DFT results

monoclinic HfO2 (P21/c), Ti–C defect pair (Ti_Hf–C_O), charge -1, spin 1/2, on the O site with 4 Hf at a mean 2.20 Å, about C1 symmetry, nucleus: O with 1 Ti at 2.02 Å and 2 Hf at 2.04 to 2.10 Å, 2.73 Å from the atom with the most spin by PBEsol on HSE06 geometries (remark: this charge is never the stable one) => isotropic ¹⁷O hyperfine coupling a -5.68 MHz, axial ¹⁷O hyperfine coupling b (A∥ = a + 2b) -2.62 MHz, quadrupole coupling eQVzz/h of ¹⁷O -1.13 MHz, net spin on the atom (in its Voronoi cell) 0.016 electrons